First-principles data

Cu16HgO24Sr7 [Pmm2, #25] by r2SCAN+U -> calculated band gap 1.59 eV
BaMgO2 [R-3m] by r2SCAN -> calculated band gap 2.57 eV
AuLa2Rb3S4 [R-3m, #166] by HSE06 -> calculated band gap 2.73 eV
AsCaMg2P [P2/c, #13], start: r²SCAN by GW (G0W0@r2SCAN) -> calculated band gap 2.54 eV
Na2Se4SiZn [P4/nbm, #125] by HSE06 -> calculated band gap 2.58 eV
Ba2S2Se2Zr [I4/mmm, #139] by HSE06 -> calculated band gap 1.17 eV
AsTe3 [P-3, #147] by HSE06 -> calculated band gap 0.32 eV
AlAsCs2LiP [P-1, #2] by HSE06 -> calculated band gap 2.26 eV